[DFT (r2SCAN)] (0001)-oriented CaScAsF2 surface [P6_3mc, hexagonal] (remark: may be polar): surface energy = 0.57 J/m²
[r²SCAN+rVV10] KSbSeS [P1, triclinic]: density = 3.78 g/cm³, cohesive energy = 3.20 eV/atom
[linear response in r²SCAN] yttrium indium nitride (Y3InN2) [P6_3/mmc, hexagonal], spin-orbit: if heavy: electron-phonon coupling λ = 0.55
[r²SCAN, for the best-conducting or the mean polarisation] AgCd7Ga27Al5N32 [P3m1, trigonal], wavelength: 555, thickness: 200 (remark: above a zero of ε1 at 0.60 eV that is too damped to count): energy of the lowest plasmon for the best-conducting or the mean polarisation = 18.46 eV
[hybrid DFT (HSE06)] lithium copper oxide (LiCuO2) [R-3m, rhombohedral]: volume = 8.5 Å³ per atom
[DFT (r2SCAN)] Sc3GeB [P4/mbm, tetragonal]: volume = 19.1 Å³ per atom
[DFT (r2SCAN)] (100)-oriented intermetallic Mg2Ga4Al surface [I4/mmm, tetragonal]: surface energy = 0.86 J/m²
[DFT (r2SCAN)] silver scandium selenide (AgScSe2) [P3m1, trigonal]: density = 5.41 g/cm³, energy above competing phases = 21 meV/atom, cohesive energy = 4.25 eV/atom; vs experimental value: AgScSe2 (orthorhombic, AgErSe2 type, P212121): density 5.33 g/cm³ (X-ray density)
[an optimally tuned hybrid (PBE-based)] sodium iridium selenide (NaIrSe2) [P6_3/mmc, hexagonal]: tuned share of exact exchange at short range = 12.8 %, spread of the Wannier function that it's tuned on = 1.56 Å²
[hybrid DFT (HSE06)] Mg4P6ON12 [I-43m, cubic]: computed band gap = 5.31 eV
[DFT (r2SCAN)] BaLa2S2F4 [I4/mmm, tetragonal]: formation energy = -3.68 eV per atom
[DFT (r2SCAN)] Li2BaTb2Sc2Te6 [R-3m]: width of the hyperbolic range of photon energy = 0.57 eV, chroma C* = 26, lightness L* = 45, redness a* = 25, yellowness b* = -6, least plasma energy over polarisations = 0.79 eV
[DFT (r2SCAN)] barium strontium zirconium oxide (Ba3SrZr4O12) [P4_2/nmc, tetragonal] (remark: without LO-TO splitting): highest zone-center phonon = 795 cm⁻¹
[DFT (r2SCAN)] strontium nickel phosphide (SrNi4P12) [Im-3, cubic]: magnetic moment = 0.00 μB per atom
[DFT (r2SCAN)] Mo3AlGe3Si2 [P1, triclinic]: shear modulus = 142 GPa, Young's modulus = 341 GPa
[r²SCAN+U] (010)-oriented Ba8Fe7GaSi4O28 surface [P1, triclinic]: surface energy = 0.80 J/m²
[DFT (r2SCAN)] CuAlGeSiAs4 [I-4, tetragonal]: volume = 21.6 Å³ per atom
[DFT (r2SCAN)] gallium vanadium oxide (Ga3VO7) [R3m, rhombohedral]: magnetic moment = 0.00 μB per atom
[r²SCAN+rVV10] mercury zinc beryllium telluride (HgZn2Be7Te10) [C2, monoclinic]: lattice thermal conductivity in its best direction at 300 K by the Boltzmann equation in r2SCAN = 6.43 W/(m K)
[DFT (r2SCAN)] intermetallic Mg4Cu20CdZn15 [R-3m, rhombohedral]: ratio of the second-greatest to the greatest of the three principal plasma energies = 1, share of sunlight that a flat surface absorbs = 18 %, transmittance of daylight through a film 10 nm thick = 59 %, plasmonic quality −ε1/ε2 at 633 nm = 8.34, reflectance at 633 nm = 94 %, contrast of the reflectance between polarisations at 633 nm = 0 points
[Boltzmann equation in PET-MAD, on a structure that the potential relaxed and DFT didn't] CaBeBCN [Fmmm, orthorhombic], temperature: 300: share of the lattice thermal conductivity that is tunnelling between modes at 300 K by the Boltzmann equation in a learned potential = 2.36 %, share of the heat-carrying phonons' scattering that is by four-phonon collisions at 300 K by the Boltzmann equation in a learned potential = 11.3 %, free path beyond which half of the heat is carried at 300 K by the Boltzmann equation in a learned potential = 16.1 nm, lattice thermal conductivity along a at 300 K by the Boltzmann equation in a learned potential = 29.17 W/(m K), lattice thermal conductivity along b at 300 K by the Boltzmann equation in a learned potential = 20.54 W/(m K), lattice thermal conductivity along c at 300 K by the Boltzmann equation in a learned potential = 7.48 W/(m K)
[DFT (r2SCAN)] chalcopyrite MgSnP2: magnetic moment = 0.00 μB per atom
[r²SCAN+rVV10] potassium hafnium rhenium oxide (K2HfReO6) [P-6m2, hexagonal]: bulk modulus = 106 GPa
[hybrid DFT (HSE06)] LiDy2NbO6 [R3] (remark: 4f levels left out): computed least direct gap = 5.58 eV, computed band gap with spin-orbit coupling = 5.46 eV
[DFT (r2SCAN)] lead platinum sulfide (PbPt2S3) [P4_12_12, tetragonal], temperature: 300: lattice thermal conductivity in its best direction at 300 K by the Boltzmann equation in r2SCAN = 2.81 W/(m K), mean lattice thermal conductivity with one isotope of each element at 300 K by the Boltzmann equation in r2SCAN = 2.53 W/(m K), share of the heat-carrying phonons' scattering that is by four-phonon collisions at 300 K by the Boltzmann equation in r2SCAN = 10.7 %, free path beyond which half of the heat is carried at 300 K by the Boltzmann equation in r2SCAN = 10.6 nm, lattice thermal conductivity along a at 300 K by the Boltzmann equation in r2SCAN = 2.81 W/(m K), lattice thermal conductivity along b at 300 K by the Boltzmann equation in r2SCAN = 2.81 W/(m K)
[derived from displacements and Berry phases for the dielectric response (r²SCAN+U)] NiAs2O4 [P4_2/mbc, tetragonal]: lowest polar vibration = 111 cm⁻¹
[r²SCAN+rVV10] Cu3ZnTe4 [I-42m]: magnetic moment = 0.00 μB per atom
[hybrid DFT (HSE06)] K2NaAlH2F4 [I4/mmm]: computed least direct gap = 7.57 eV
[Boltzmann equation in the hybrid HSE06] gallium monoarsenide: share of the lattice thermal conductivity that is tunnelling between modes at 300 K by the Boltzmann equation in HSE06 = 0.28 %, ratio of the best direction's lattice thermal conductivity to the worst's at 300 K by the Boltzmann equation in HSE06 = 1.00, lattice thermal conductivity in its worst direction at 300 K by the Boltzmann equation in HSE06 = 45.09 W/(m K), mean width of the phonons, as a share of their frequency, at 300 K by the Boltzmann equation in HSE06 = 0.48 %, mean lattice thermal conductivity at 300 K by the Boltzmann equation in HSE06 = 45.09 W/(m K), mean lattice thermal conductivity in HSE06 at 300 K in grains of 20 nm = 7.2 W/(m K); vs experimental value: thermal conductivity 44 W/(m K) (zincblende, 298 K)
[DFT (r2SCAN)] vanadium rhodium germanide (V2Rh2Ge9) [Imm2, orthorhombic], (101) surface (remark: may be polar): surface energy = 1.26 J/m²
[Meep, on r²SCAN] intermetallic YMgGa [P6_3/mmc, hexagonal], gap: HSE06: mask's difference in best focus between two pitches = 16.2 nm, contrast of the mask's dense lines = 93.1 %
[DFT (r2SCAN)] MoSiC2 [P6_3mc, hexagonal]: density = 5.95 g/cm³, cohesive energy = 6.24 eV/atom, states at Fermi level = 0.011 per eV per atom